decomposition of adsorbed Ru(C2H5)(CO) to adsorbed Ru(C2H5) and adsorbed CO on the Ru(0001) surface; r2SCAN+rVV10//rev-vdW-DF2 (remark: this method puts whole depositions too far uphill); ΔE_rxn (species adsorbed separately): -0.06 eV
elementary step Mo(CH2CHCHCH2)2* + * → Mo(CH2CHCHCH2)(CH2CHCHCH)* + H* on Mo(110); r2SCAN+rVV10//rev-vdW-DF2 (remark: this method puts whole depositions too far uphill); ΔE_rxn (species adsorbed separately): -0.49 eV